* alpha-quartz germanium dioxide(0001) surface, 9.5 Å thick: TPSS CBM depth below vacuum 4.36 eV
* In3PSb2(010) surface [Imm2, #44], 6.7 Å thick: DFT-LDA CBM depth below vacuum 4.69 eV
* MgWO4 (magnesium tungstate) [I41/amd, #141], (110) slab, 9.5 Å thick: SCAN CBM depth below vacuum 3.30 eV
* Ga2O3 [R-3], (11-20) surface, 7.6 Å film: PBE+D3 CBM depth below vacuum 5.70 eV; vs experimental value: Ga2O3 (C2/m): electron affinity = 4 eV
* TiSnO4, (010) thin film, ~10 Å thick ({110} of the parent tetragonal lattice): revPBE CBM depth below vacuum 5.62 eV
* TiSiC2(11-20) surface [P3m1, #156], 6.5 Å thick: hybrid DFT (HSE06) CBM depth below vacuum 3.00 eV
* 3C-silicon carbide(110) surface [F-43m, #216], 6.2 Å slab, dangling bonds saturated with H: DFT (r2SCAN) CBM depth below vacuum 2.48 eV
* In4Te2SeS, sheet: LAK CBM depth below vacuum 3.95 eV
* ZnSb2O6 (zinc antimonate) [P42/mnm, #136], (100) slab, 9.4 Å thick: rev-vdW-DF2 CBM depth below vacuum 7.04 eV
* As2Se3 (arsenic triselenide), I replacing Se (site 1 of 3) in a sheet, 16.7% I doping: HSEsol (remark: doubtful) CBM depth below vacuum 4.28 eV
* monoclinic zirconia(010) surface [P21/c, #14], 10.4 Å thick: PBE0@PBE CBM depth below vacuum 0.97 eV; vs experimental value: ZrO2 (phase not stated): electron affinity = 2.4 eV
* ordered In0.6Al0.4As(11-20) surface [R3m, #160], 6.3 Å thick: r²SCAN+rVV10 CBM depth below vacuum 4.64 eV
* Si3Ge2Sn(100) surface [Imm2, #44], 8.0 Å slab, dangling bonds saturated with H: DFT-LDA CBM depth below vacuum 3.61 eV
* ordered GaP0.5Sb0.5(11-20) surface [R3m, #160], 4.1 Å thick: PBE+D4 CBM depth below vacuum 3.75 eV
* ordered Hf0.5Zr0.5S2(100) surface [I-4m2, #119], 5.1 Å thick: DFT (PBEsol) CBM depth below vacuum 5.05 eV
* Zn5S3SeTe(100) surface [Imm2, #44], 7.9 Å thick: DFT-LDA CBM depth below vacuum 3.77 eV